First-principles data

Crystal & System & Functional & Remark & Result \\
\hline
clean Co(0001) surface & reaction MoO2Cl2 → MoOCl2* + O* at a full inhibitor layer of butylphosphonic acid (bound by BuPO3H2 → PC4H10O3* + ½ H2; 5.4 per nm²), less one molecule per cell,, 1.47 nm² cell & r2SCAN+rVV10 & not checked against measurements; the inhibitors move aside, over an unknown barrier & reaction energy (from the separated reactants to the adsorbed products) -1.37 eV \\
bare TaN(100) (cubic, distorted) & reaction [C2H3O2]* + Ta(NMe2)5 → NMe2* + [C2H3O2]Ta(NMe2)4* (Ta(NMe2)5 = pentakis(dimethylamido)tantalum) at a full inhibitor layer of acetic acid (bound by AcOH → C2H3O2* + ½ H2; 5.2 per nm²), 1.54 nm² cell & optB88-vdW//r2SCAN+rVV10 & not checked against measurements; a structure isn't fully relaxed; from a constrained structure, not a true saddle; its electronic state is in doubt; the ideal slab's distortion is peculiar to this cell & activation barrier (from the adsorbed state) 3.97 eV \\